Computed values

rev-vdW-DF2 predicts that the transition state for O penetration into the Ru(10-11) surface (4.5 O nm⁻² adsorbed layer with 3 atoms per cell, most weakly bound atom, between its lowest-energy site at depth 0 to 2.15 Å and that at depth 2.15 to 4.3 Å, other atoms of the layer left on the surface) has a height h of O above the top atoms of the bare surface of -2.61 Å, a d_min(O–Ru) of 1.87 Å, a distance from O to its nearest O neighbor in the adlayer of 4.19 Å and an AIM atomic charge q_O of -0.94 e.